crystal & system & theory & remark & result \\
\hline
amorphous InGaZnO4 (cooled at 270 K/ps) & hydroxyl's O at an O vacancy holding two H (charge +2) & LAK ΔSCF on r2SCAN geometries & a learned potential made the glass; without the cell's charged background, about 0.2 eV higher per unit of positive charge; some sites include a lasting rearrangement of the glass & core-level O 1s binding-energy shift (relative to its element's mean in the defect-free film, mean over 8 sites) 1.66 eV; core-level O 1s binding-energy shift (relative to its element's mean in the defect-free film, lowest of 8 sites) 0.93 eV; core-level O 1s binding-energy shift (relative to its element's mean in the defect-free film, highest of 8 sites) 2.15 eV \\
amorphous SiO2 with 1.4 free OH per nm² & etch step (*O)3Si(OH) + HF(g) + HF(g) → (*O)2SiF(OH) + *OH + HF(g) (HF breaking the Si-O back bond, with a second HF as the proton's relay), at the Si that starts bonded to O at 1.62, O at 1.63, O at 1.65 and O at 1.66 Å, whose 1.66 Å bond breaks, 1.45 nm² cell & r2SCAN+rVV10 & one patch of a glass that a learned potential made; one site of one small amorphous model; the surface is metastable, as it has a lower form & length of the new Si-F bond in the product 1.60 Å; length of the new O-H bond in the product 0.96 Å \\